Simulation summary

OH-terminated α-cristobalite SiO2(101) (4.9 single silanols/nm²), etch step (*NH)2(*O)SiF + H(g) → (*NH)(*O)SiHF + *NH• (H• breaking the Si-N back bond, from the Si side; NH in place of two of the site's O neighbours), 1.63 nm² slab cell / r²SCAN+rVV10 (remark: this method missed its lab check on barriers; semilocal DFT tends to lower or remove radicals' barriers) / intrinsic barrier from the adsorbed state 1.21 eV / ETS − E_separated reactants 1.12 eV / max_(i<j) (Ej − Ei) along the reaction path 1.21 eV